Calculated properties

With r²SCAN, we obtain for NaCd2GaF8 (Cmmm) a m*_DOS (electrons) of 0.51 mₑ, an effective density of states for electrons at T = 300 K of 9e+18 per cm³, a gap to the next-higher conduction band of 3.56 eV, a valence-band hole effective mass of 5.2 mₑ, a density-of-states mass md* for holes of 15 mₑ and a hole effective density of states (Nv) at 300 K of 1.4e+21 per cm³.
With r2SCAN+rVV10, we obtain for cesium cadmium chloride (Cs4CdCl6) (R-3c) a m*_DOS (electrons) of 0.51 mₑ, an effective density of states for electrons at T = 300 K of 9.1e+18 per cm³, a gap to the next-higher conduction band of 0.72 eV, a valence-band hole effective mass of 12 mₑ, a density-of-states mass md* for holes of 22 mₑ and a hole effective density of states (Nv) at 300 K of 2.5e+21 per cm³.
Calculations on SrTh(BO3)2 (R-3) with r²SCAN yield a m*_DOS (electrons) of 0.58 mₑ, an effective density of states for electrons at T = 300 K of 1.1e+19 per cm³, a gap to the next-higher conduction band of 0.05 eV, a valence-band hole effective mass of 3.7 mₑ, a density-of-states mass md* for holes of 3.7 mₑ and a hole effective density of states (Nv) at 300 K of 1.8e+20 per cm³.
With r²SCAN, we obtain for barium strontium plutonium nitride (BaSrPuN3) (C2/c) a m*_DOS (electrons) of 2.9 mₑ, an effective density of states for electrons at T = 300 K of 1.3e+20 per cm³, an energy offset of the next same-spin conduction band of 0.13 eV, an energy of the opposite-spin conduction band minimum above the CBM of 0.67 eV, a valence-band hole effective mass of 3.7 mₑ and a density-of-states mass md* for holes of 4.1 mₑ.
With r2SCAN+rVV10, we obtain for C6H10Cu2N20 (P21/c) a m*_DOS (electrons) of 17 mₑ, an effective density of states for electrons at T = 300 K of 1.7e+21 per cm³, an energy offset of the next same-spin conduction band of 0.00 eV, a valence-band hole effective mass of 1.8 mₑ, a density-of-states mass md* for holes of 4.5 mₑ and a hole effective density of states (Nv) at 300 K of 2.4e+20 per cm³.
With r²SCAN, we obtain for lithium iridium hydride (Li3Ir2H9) (P63/mmc) a m*_DOS (electrons) of 2.6 mₑ, an effective density of states for electrons at T = 300 K of 1.1e+20 per cm³, a gap to the next-higher conduction band of 0.35 eV, a valence-band hole effective mass of 3.8 mₑ, a density-of-states mass md* for holes of 8.1 mₑ and a hole effective density of states (Nv) at 300 K of 5.8e+20 per cm³.
Calculations on C14H18N4O3 (P-1) with r2SCAN+rVV10 yield a m*_DOS (electrons) of 6.4 mₑ, an effective density of states for electrons at T = 300 K of 4.1e+20 per cm³, a gap to the next-higher conduction band of 0.32 eV, a valence-band hole effective mass of 11 mₑ, a density-of-states mass md* for holes of 9.4 mₑ and a hole effective density of states (Nv) at 300 K of 7.2e+20 per cm³.
Calculations on CeSeCl (P21/c) with r2SCAN+rVV10 yield a m*_DOS (electrons) of 16 mₑ, an effective density of states for electrons at T = 300 K of 1.6e+21 per cm³, an energy offset of the next same-spin conduction band of 0.00 eV, an energy of the opposite-spin conduction band minimum above the CBM of 0.70 eV, a density-of-states mass md* for holes of 24 mₑ and a hole effective density of states (Nv) at 300 K of 2.9e+21 per cm³.
Calculations on ordered In0.5Ga0.5Cl2 (Pnma) with r2SCAN+rVV10 yield a m*_DOS (electrons) of 1.9 mₑ, an effective density of states for electrons at T = 300 K of 6.4e+19 per cm³, a gap to the next-higher conduction band of 0.00 eV, a valence-band hole effective mass of 2.4 mₑ, a density-of-states mass md* for holes of 4.6 mₑ and a hole effective density of states (Nv) at 300 K of 2.5e+20 per cm³.
With r2SCAN+U, we obtain for nickel palladium fluoride (NiPdF5) (P-1) a m*_DOS (electrons) of 3.5 mₑ, an effective density of states for electrons at T = 300 K of 1.6e+20 per cm³, an energy offset of the next same-spin conduction band of 0.33 eV, an energy of the opposite-spin conduction band minimum above the CBM of 0.16 eV, a valence-band hole effective mass of 0.83 mₑ and a density-of-states mass md* for holes of 4.6 mₑ.
With r²SCAN, we obtain for potassium magnesium hafnium sulfide (K2MgHfS4) (P2/m) a m*_DOS (electrons) of 1.3 mₑ, an effective density of states for electrons at T = 300 K of 3.7e+19 per cm³, a gap to the next-higher conduction band of 1.43 eV, a valence-band hole effective mass of 1.2 mₑ, a density-of-states mass md* for holes of 3.0 mₑ and a hole effective density of states (Nv) at 300 K of 1.3e+20 per cm³.
With r2SCAN+rVV10, we obtain for C9H8N3O5SV (P21/m) a m*_DOS (electrons) of 4.4 mₑ, an effective density of states for electrons at T = 300 K of 2.3e+20 per cm³, a gap to the next-higher conduction band of 0.34 eV, a valence-band hole effective mass of 3.6 mₑ, a density-of-states mass md* for holes of 3.7 mₑ and a hole effective density of states (Nv) at 300 K of 1.8e+20 per cm³.